Compound	Symmetry	System	Theory	Remark	Result	experiment
Ta3VW6	P21/m	-	r²SCAN	-	Fermi-level density of states g(EF) in the presence of SOC 0.50 per eV per atom; cohesive energy including spin-orbit coupling 7.36 eV per atom	-
Nd7S6Cl9	P2/c	-	r2SCAN+rVV10 shifted to the HSE06 gap	-	refractive index n along [010] at λ = 589 nm 2.19; refractive index at 589 nm at 32° to the c axis 2.29; refractive index at 589 nm in a direction 39° from the a axis 2.31	-
Ca3ScGa4	P4/mmm	-	r²SCAN	-	interband part of Im ε(ω) at a photon energy of 0.5 eV 68; interband part of Im ε(ω) at a photon energy of 0.75 eV 30; interband part of Im ε(ω) at a photon energy of 1 eV 26; interband part of Im ε(ω) at a photon energy of 1.25 eV 20; interband part of Im ε(ω) at a photon energy of 1.5 eV 19; interband part of Im ε(ω) at a photon energy of 2 eV 17	-
Na3Y2NpSe6	C2/m	-	r2SCAN+rVV10	-	Y–Se nearest-neighbor distance 2.87 Å; Np–Se nearest-neighbor distance 2.93 Å; Na–Se nearest-neighbor distance 2.97 Å	-
GdBi2O4Br	P4/mmm	-	r²SCAN	-	Gd-site μ_spin magnitude (incl. SOC) 6.86 μ_B	-
Ti2Ni2Ir2GaAl	P-4m2	-	r²SCAN	-	position of the reflectivity dip 410 nm; reflectivity at the bottom of the spectral dip 49 %	-
CdSe	R3m	-	r2SCAN+rVV10	-	basal-plane hole effective mass 0.96 m_e; effective hole mass along the crystallographic c axis 1.2 m_e	CdSe (hexagonal, P63mc): hole mass 0.45 m_e (in the basal plane, 298 K); CdSe (wurtzite, P63mc): hole mass 1.1 m_e (along c, A valence band)
GeTe3	Pmm2	-	r2SCAN+rVV10	-	Fermi-level density of states 0.35 per eV per atom	-
Y2PtGeSi	C2/m	-	HSE06	-	theoretical band gap 0.0 eV	-
KNa2MnBr6	P1	-	r2SCAN+U+rVV10	-	mean atomic spin moment of manganese including its induced spin density 4 μ_B	-
KYAs2O7	C2	-	r²SCAN	-	V/N 15 Å³ per atom	-
RbBeAsO4	Pna21	-	r2SCAN shifted to the HSE06 gap	-	refractive index in the long-wavelength limit 1.62; ion-clamped dielectric constant 2.62; RI at 589 nm 1.63; long-wavelength birefringence 0.004; birefringence Δn at 589 nm 0.005; constringence 65	-
MnRhPt6	P4/mmm	-	r²SCAN	-	Pt–Pt nearest-neighbor distance 2.76 Å; Mn–Pt nearest-neighbor distance 2.77 Å; Rh–Pt nearest-neighbor distance 2.77 Å	-
SrLu2Se4	Pnma	-	r2SCAN+rVV10	-	mean Bader basin volume V_Bader of Sr 19.2 Å³; mean Bader basin volume V_Bader of Lu 14.5 Å³; mean Bader basin volume V_Bader of Se 33.9 Å³	-
Li3Sr3La5O12	Pm	-	r²SCAN	-	VB1–VB2 splitting 0.04 eV	-
Ni2HfSnO6	R3	-	r2SCAN+U	-	E_hull 44 meV atom⁻¹; ρ_calc 7.61 g/cc; SOC-corrected formation energy -2.206 eV per atom	-
Sc2CoPtGa4	Amm2	-	r²SCAN	-	theoretical band gap 0.0 eV	-
AgZn4Ga	F-43m	-	r²SCAN	-	Fermi-level density of states 0.24 per eV per atom	-
Zr2Fe2In	Cmmm	-	r²SCAN	-	plasma frequency 3.28 eV; rms band velocity at the Fermi level 3.66 ×10⁵ m/s; product of electrical resistivity ρ and carrier mean free path λ 18.2 ×10⁻¹⁶ Ω m²; smallest principal plasma frequency 1.84 eV; Drude plasma energy (maximum over directions) 4.14 eV; resistivity scaling figure of merit ρλ for the best axis 11.8 ×10⁻¹⁶ Ω m²	-
C4O8N8Cl4	P21/c	-	HSE06	-	theoretical lowest direct bandgap 2.62 eV; theoretical electronic band gap Eg with SOC included 2.60 eV	-
Li2BaGeSe3S	Cm	-	r2SCAN+SOC	-	SOC-induced valence-band spin splitting 3 meV; linear spin-splitting coefficient for holes 0.12 eV Å; spin splitting of the conduction band 0.00 meV; k-linear conduction-band spin-splitting coefficient 0.07 eV Å	-
Mg4PtCu2	R-3m	-	r²SCAN	-	mean Bader basin volume V_Bader of Mg 6.8 Å³; mean Bader basin volume V_Bader of Pt 31.9 Å³; mean Bader basin volume V_Bader of Cu 30.2 Å³	-
Sr2Pt2Ge	Fdd2	-	r²SCAN	-	B0 70 GPa	-
La2AsSe	I41/amd	-	r2SCAN+rVV10	-	plasma frequency 4.13 eV; rms band velocity at the Fermi level 6.97 ×10⁵ m/s; product of electrical resistivity ρ and carrier mean free path λ 20.7 ×10⁻¹⁶ Ω m²; smallest principal plasma frequency 3.95 eV; Drude plasma energy (maximum over directions) 4.22 eV; resistivity scaling figure of merit ρλ for the best axis 20.0 ×10⁻¹⁶ Ω m²	-
BaSr3Au	Pm-3m	197Au Mössbauer spectrum	r²SCAN	-	QS(Au) 0.00 mm/s	-
SrAg2CoF8	P1	-	r2SCAN+U shifted to the HSE06 gap	-	refractive index in the long-wavelength limit 1.78; ion-clamped dielectric constant 3.18; RI at 589 nm 2.14; long-wavelength birefringence 0.185; birefringence Δn at 589 nm 0.566; photon energy at which the direct absorption coefficient reaches 1 μm⁻¹ 2.17 eV	-
C10H8CoN8O2	P-1	-	HSE06	-	theoretical lowest direct bandgap 2.98 eV	-
TiNb3Al2C2	P3m1	-	r²SCAN	-	Fermi-level density of states 0.38 per eV per atom	-
Mg4Rh2AgAu	R-3m	-	r²SCAN	elastically unstable	ρ_calc 7.92 g/cc	-
Co5Ga3Sn2	Cmcm	-	r²SCAN	-	theoretical band gap 0.0 eV	-
Fr2VOF4·H2O	C2/c	-	r2SCAN+U	-	electron effective mass m* 8.10 m_e	-
C11H10F2O2	P-1	-	r2SCAN+rVV10	-	C 2p PDOS per atom integrated over occupied states 2.7; carbon 2p band centre (filled states only, valence band top at zero) -4.91 eV; H 1s PDOS per atom integrated over occupied states 0.7; hydrogen 1s band centre (filled states only, valence band top at zero) -5.33 eV; O 2p PDOS per atom integrated over occupied states 4.6; oxygen 2p band centre (filled states only, valence band top at zero) -4.30 eV	-